First-principles data

An O atom (bonded to 2 Ga and 1 Zn at 1.83 to 2.00 Å) in amorphous indium gallium zinc oxide with an atomic ratio of In:Ga:Zn = 1:3:2 (quenched structure 2, no defects) was studied in LAK on r2SCAN geometries (remark: such values missed their lab check; a learned potential made the glass), where its ¹⁷O C_Q equals 5.00 MHz.
the reaction CH3C* → CH3* + C* on Ni(111) was studied in harmonic transition-state theory on r2SCAN+rVV10//rev-vdW-DF2 (remark: the same calculation in rev-vdW-DF2 missed its lab check on barriers), where its lg(k_fwd/s⁻¹) at 200 °C equals -6.8, its lg(k_fwd/s⁻¹) at 300 °C equals -3.3, its lg(k_fwd/s⁻¹) at 400 °C equals -0.8 and its log10 of the backward rate constant in site⁻¹ s⁻¹ at 300 °C and unit coverages equals 3.9.
Within LAK with a full core hole on r2SCAN geometries, an O atom (neighbours Ga at 1.93 Å (which has 4 O), Zn at 1.94 Å (3 O), Zn at 2.00 Å (4 O), Zn at 2.16 Å (4 O); 2.61 Å from the defect) at an O vacancy (charge +2; the missing O was bonded to 2 In and 2 Zn; nearest metals Zn at 2.3 Å, In at 2.5 Å, Zn at 2.6 Å, In at 3.1 Å and In at 3.3 Å) in amorphous In-Ga-Zn oxide (In:Ga:Zn = 4:2:3) (1 eV broadening, energy scale calibrated to ZnO's measured peak) (remark: not checked against measurements; a learned potential made the glass) is found to have an oxygen K-edge photoabsorption cross section at peak 1 of 3 of 1.23 Mb, an O K-edge XAS peak cross-section (peak 2 of 3) of 0.74 Mb and an O K-edge XANES peak cross-section (peak 3 of 3) of 0.55 Mb.
V_O defect in amorphous In-Ga-Zn oxide, In/Ga/Zn = 5/1/3 (realization no. 4 of the 168-atom cell) was studied in DFT-r2SCAN (remark: a learned potential made the glass; not checked against measurements; the RPA puts such levels lower in energy; corrected for the glass's own relaxation), where its EC − ε(+2/0) with each charge state at its lowest-energy site equals -0.71 eV.
An H atom (neighbours Ga at 1.98 Å (which has 3 O); nearest O at 2.51 and 2.60 Å; H at 0.843 Å) at an O vacancy holding two H (charge +1; as H2; the missing O was bonded to 3 Ga; nearest metals Ga at 1.8 Å, Ga at 2.2 Å, Ga at 2.3 Å, Ga at 3.3 Å and In at 3.4 Å) in amorphous In-Ga oxide (In:Ga = 1:1) was studied in LAK on r2SCAN geometries (remark: a learned potential made the glass; it may ionize in a larger cell; this form is never the stable one in HSE06), where its s-like net spin within the atom's PAW radius equals 0.013 electrons.
Within DFT-r2SCAN, the bcc W(110) / 4 atomic planes of bcc Ta(110) / fcc Cu(111) junction (bottom/middle/top, surface cell ratio 7:7:9, ε_max = 3.8%, in-plane rotation of close-packed rows between adjacent crystals 0° (lower interface), 6° (upper interface)) (remark: an idealized interface) is found to have an electrons lost per unit area by the lower W (Bader analysis, negative if gained) of -3.1 e/nm², an areal Bader charge density of the Ta of 7.0 e/nm² and a Q_Bader/A of the upper Cu of -3.9 e/nm².
Within DLPNO-CCSD(T)/CBS//B3LYP-D4 plus ωB97M-V/SMD solvation, the aqueous reaction NH2OH + Si(OH)3(OSiF3) → SiF3(ONH2) + Si(OH)4 (undissociated molecules at 1 mol/L in pure water, no explicit solvent) (remark: checked against only a few measurements) is found to have a reaction Gibbs energy ΔrG at 25 °C of 18.3 kJ/mol.
ZrO₂ (polar orthorhombic Pca2₁) doped with Sc on 6.25% of the cation sublattice and charge-balanced by vacancies on 1.56% of O sites (film orientation (001), biaxial strain +2%, one Zr₃₀Sc₂O₆₃ SQS, switching path: uniform, via tetragonal) was studied in r2SCAN+rVV10 (remark: not checked against measurements; the tetragonal structure is no minimum here, so the path may pass by others), where its energy barrier to polarisation reversal, ΔEb equals 31.3 meV per formula unit, its E_reversed − E_initial (dopants fixed in place) equals 4.7 meV per formula unit and its Ps = ΔP/2 along the c axis equals 42.3 μC/cm2.
Within ωB97M-V without VV10//ωB97X-D3(BJ), gaseous CoCl(CO)2 (name: dicarbonylchlorocobalt) (remark: not checked against measurements) is found to have a rotationally averaged electronic polarisability in the static limit of 10.8 Å^3.
Within ωB97M-V/SMD//B3LYP-D4, Si-Si bond cleavage in SiH₂(OH)-SiH(SiH₃)₂ (a cluster model of silicon) by F⁻ in aqueous solution (with 3 extra explicit water molecules and 1 M etchant, via an associative route) (remark: this method missed its lab check) is found to have an electronic energy of the product complex relative to the isolated reactants of -123.3 kJ/mol.
One impact of a neutral 4 eV Xe atom on bare Pt(111) (incident at 45° from the normal, on a line that passes 1.61 Å from Pt at the top and 1.20 Å from Pt at the top, slab at 0 K, at the moment of the greatest force on the projectile) was studied in r2SCAN+rVV10 on r2SCAN geometries (remark: not checked against measurements; one trajectory, not a mean), where its E_pot relative to the resting slab plus the isolated projectile equals 0.89 eV.
Interstitial Na in InAl7N8 (Cm) (an ordered alloy) was studied in DD-RSH-CAM + a hydrogenic model with r2SCAN's band mass (remark: a lower state may be missing; this method missed its lab check), where its donor level (+/0) above Ev equals 5.17 eV and its donor level (+/0) below Ec equals 0.05 eV.